Formula  System  Method  Remark  Result
clean Mo(110) surface  reaction Ta(NtBu)(NMe2)3 → Ta(NMe2)3* + NtBu* (Ta(NtBu)(NMe2)3 = (tert-butylimido)tris(dimethylamido)tantalum), A = 1.12 nm² per cell  r2SCAN+rVV10  crowded by its periodic images  net Bader charge of the reacting Mo atom at the TS 0.21 e; net Bader charge of the reacting Ta atom at the TS 1.57 e; net Bader charge of the reacting N atom at the TS -1.27 e
amorphous SiO2 surface bearing 4.1 OH groups per nm²  reaction O-H* + MoO2Cl2 → O-MoO2Cl* + HCl at a full inhibitor layer of benzotriazole (bound by benzotriazole + OH* → C6H4N3* + H2O; 2.1 per nm²), A = 1.45 nm² per cell  r2SCAN+rVV10  one patch of a glass that a learned potential made; the slab has a lower form  net Bader charge of the reacting Mo atom at the TS 2.57 e; net Bader charge of the reacting Cl atom at the TS -0.55 e
bare W(110)  reaction MoCl5 → MoCl4* + Cl* at a full inhibitor layer of 3-hexyne (bound by hexyne → C6H9* + ½ H2; 3.4 per nm²), 1.48 nm² cell  r2SCAN+rVV10  the inhibitors move aside, over an unknown barrier  net Bader charge of the reacting Mo atom at the TS 0.96 e; net Bader charge of the reacting Cl atom at the TS -0.59 e